r2SCAN+rVV10 gives a neutral zirconium monovacancy (11-fold site) in Zr₂Ge [#157] (Ge-rich limit, 27-atom supercell) an E_form of 2.55 eV.
MS-PBEl gives LaH2I [P-3m1] a me* of 1.10 m0.
HSE06 hybrid DFT gives a hafnium substitutional on niobium in TaNb₂Mo₅ [#139] (1/8 substitution) a ΔE_sub of 0.56 eV.
r2SCAN meta-GGA gives a two-dimensional crystal of MgTeMoO₆ [#18] (2 monolayers) an ionization potential (IP) of 8.18 eV.
r2SCAN meta-GGA gives a manganese substitutional on germanium in Cr₃Ge [#223] (1/8 substitution) a density of states within about 0.4 eV of the Fermi energy of 0.729 states/eV per atom, a DOS spin polarization near EF of 1.58 % and a largest on-site spin moment of 2.786 Bohr magnetons.
r2SCAN+D3(BJ) predicts that an iodine substitutional on selenium (site 1 of 2) in ordered HfS₁.₂Se₀.₈ [#12] (1/12 substitution) has a ΔE_sub of 0.52 eV.
r2SCAN meta-GGA predicts that ScNi₂Sb (101̄0) [#194] (film 10.9 angstroms in thickness) has a surface energy σ of 1.86 J/m2.
DFT-LDA predicts that a neutral molybdenum antisite on the germanium site (next to 4 Ge, 3 Mo and 1 Ta) in TaMo₃Ge₇Si [#6] (24-atom supercell) has a density of states within about 0.4 eV of the Fermi energy of 0.296 states/eV per atom.
r2SCAN meta-GGA predicts that LaScNi₂Si₂ [#164] has a volume of 17.5 Å^3/atom.
r2SCAN meta-GGA gives Ca₄PdPt₃In₂ [#1] a ΔHf of -0.94 eV per atom.
LDA+U predicts that CrGe₂F₆ [#2] has a magnetic moment of 0.44 μB/atom.
SCAN gives Pd₅AuAl₆ [#10] a density of states within about 0.4 eV of the Fermi energy of 0.263 states/eV per atom.